KMg4Sb3 (R-3m) / DFT (r2SCAN) / me*: 0.30 m0
wolframite-type indium orthovanadate, (001)-plane biaxial strain: -3% / DFT-PBEsol / lowest ω_opt(Γ) (< 0 if imaginary): 71.09 cm-1 / average high-frequency dielectric constant: 7.027 / long-wavelength index of refraction (isotropic average): 2.651
Sr2Ag (I4/mmm) / DFT-PBEsol / room-temperature resistivity: 21.0 micro-ohm cm
K2MgCdP2 (P-4m2) / PET-OMAD-S (machine-learned potential) (remark: without LO-TO splitting) / highest-frequency Γ mode without LO–TO splitting: 295 cm-1
D022 niobium trialuminide (I4/mmm) / hybrid DFT (HSE06) / N(E) within ~0.4 eV of EF: 0.125 states/eV per atom / highest Γ-point phonon frequency of the simulation cell: 386.1 cm-1
ordered LiGaSe1.5S0.5 (C2) / HISS+SOC / theoretical energy gap: 3.86 eV
Bi2Sb4O8Se (P-1) / DD-r2SCANH+SOC / theoretical energy gap: 2.94 eV
Al3P2As (Imm2), +1.6% (001) biaxial strain, out-of-plane dimension fixed / r2SCAN+D3(BJ) / theoretical energy gap: 1.83 eV
fluorite-type PtGa2, uniaxial [001] strain of +1% / SevenNet-0 (machine-learned potential) / lowest ω_opt(Γ) (< 0 if imaginary): 131.9 cm-1
NbPt2S2Se4 (P3m1) / GFN1-xTB (tight binding) / lowest ω_opt(Γ) (< 0 if imaginary): -117.8 cm-1
Rb2TiCl6 (rubidium hexachlorotitanate(IV)) (P-3m1) / GW (G0W0 from HSE06) / theoretical energy gap: 5.04 eV
ordered CuInS1.5Te0.5 (C2), +1.2% shear, axes [100] and [010] / DFT (r2SCAN) / mean nearest-neighbour (NN) spacing: 2.394 angstrom / shortest Cu nearest-neighbour distance: 2.309 angstrom / longest Cu bond length in the first coordination shell: 2.596 angstrom
AlPbP (P3m1) / DFT (r2SCAN) / density: 5.687 g/cm^3 / mean nearest-neighbour (NN) spacing: 2.493 angstrom / lattice parameter along the a axis: 3.779 angstrom / cell length c: 12.52 angstrom / average nearest-neighbor distance at the 4-coordinate Pb site: 3.399 angstrom
SnMoS4 (Pm) / HISS+SOC / N(E) within ~0.2 eV of EF: 0.210 states/eV per atom
CdZn6Te7 (R3m) / PET-OMAD-S (machine-learned potential) / lowest ω_opt(Γ) (< 0 if imaginary): 21.65 cm-1 / Tr(κL)/3 at room temperature: 6.993 W/(m·K) / 300 K lattice thermal conductivity (LTC) transverse to the c axis: 7.546 W/(m·K) / lattice thermal conductivity in the c direction at room temperature: 5.888 W/(m·K) / isotropic average of the lattice thermal conductivity tensor at room temperature in the absence of isotopic disorder: 7.188 W/(m·K)
HgP2 (C2/m) / DFT-PBEsol / density: 7.041 g/cm^3 / mean nearest-neighbour (NN) spacing: 2.458 angstrom / lattice parameter along the a axis: 3.119 angstrom / b: 5.164 angstrom / β angle of the conventional unit cell: 100.3 ° / P-site bond distance averaged over the first neighbor shell: 2.179 angstrom
ordered Mg0.2Zn0.8Se (I-4) / DFT (LDA) / lowest ω_opt(Γ) (< 0 if imaginary): 66.20 cm-1
CuGa3As2Te2 (P-4m2), +1% biaxial strain in the (110) plane / DFT (LDA) / cell volume per atom: 24.3 Å^3/atom
Pb3Zn2S5 (R-3m) / DFT-PBEsol / lowest ω_opt(Γ) (< 0 if imaginary): 25.66 cm-1
ordered GaTeBr0.5I0.5 (Cm), at the lattice parameters of Al2Te2BrI / HSE06+D3 / lowest ω_opt(Γ) (< 0 if imaginary): 27.62 cm-1
ordered Mg0.5Cd0.25Zn0.25O (I-42m), (001)-plane biaxial strain: +0.8% / hybrid DFT (HSE06) / theoretical smallest direct gap: 2.989 eV
ordered Al0.5Ga1.5SSe2 (Cm) / DFT-PBEsol / cell volume per atom: 27.1 Å^3/atom
ordered Mg0.25Hg0.5Zn0.25Se (R3m), uniaxial [0001] strain of +1.6% / SevenNet-0 (machine-learned potential) (remark: without LO-TO splitting) / highest-frequency Γ mode without LO–TO splitting: 254 cm-1
Pb4SnSe2Te3 (R3m), -4.5% (0001) biaxial strain, out-of-plane dimension fixed / GFN1-xTB (tight binding) / lowest ω_opt(Γ) (< 0 if imaginary): 51.86 cm-1